Q: What does HSE06 on r2SCAN geometries give for V substituting for Si at the Lomer dislocation in silicon (Fd3̄m) (Burgers vector 1/2⟨110⟩, line along ⟨110⟩, glide plane (001), core structure: 5/7 ring, one defect per 15.4 Å of line) (remark: the same calculation in r2SCAN missed its lab check; the crystal between the cell's cores is strongly sheared)?
A: The dislocation binding energy for a Fermi level 0.23 eV above the valence band maximum, positive if attractive is 1.29 eV and the dislocation binding energy for a Fermi level 0.93 eV above the valence band maximum, positive if attractive is 1.30 eV.